First-principles data

ZrCo<sub>5</sub>Si<sub>3</sub> (zirconium cobalt silicide) (No. 176) by r²SCAN (remark: the magnetic order is undecided) => magnetic moment 0.19 μB per atom
LiSrSb (lithium strontium antimonide) (No. 62), (210) surface by r²SCAN => surface energy σ 0.63 J/m2
AgMg<sub>2</sub>AlTe<sub>4</sub> (silver magnesium aluminum telluride) (No. 121), (102) surface by the study of adsorption in HSE06 (starting from r2SCAN+rVV10's structures) => O adsorption energy (HSE06) 0.79 eV, S adsorption energy (HSE06) 0.14 eV, difference in adsorption energies (O minus S) at the HSE06 level 0.64 eV
La4C (Pm-3m) by r²SCAN => ΔE<sub>f</sub> 0.04 eV atom⁻¹